Y4NiIn (space group F-43m) / DFT (r2SCAN) / unscreened plasma frequency 1.51 eV / v_F,rms 1.46 ×10⁵ m/s / ρ_0λ product 34.6 ×10⁻¹⁶ Ω m²
Cs3Rh2Br9 (space group P6_3/mmc) / r2SCAN+rVV10 / mean Cs Bader volume 36.3 Å3 / mean Rh Bader volume 14.5 Å3 / mean Br Bader volume 34.1 Å3
Mg6Zn2In (space group Immm) / DFT (r2SCAN) / CIELAB lightness 93 / CIELAB red-green coordinate a* 0.00 / CIELAB b* (+ yellow, − blue) 0.00 / CIE 1976 a,b chroma 0.00
SrLaAuTe3 (space group Pnma) / r2SCAN+rVV10 / 5d orbital population per La atom (occupied states) 1.9 / 4f orbital population per La atom (occupied states) 0.2 / La 4f-band center vs. VBM (occupied states) -1.43 eV / 5d orbital population per Au atom (occupied states) 9.7 / Au 5d-band center vs. VBM (occupied states) -4.31 eV / 5s orbital population per Te atom (occupied states) 1.8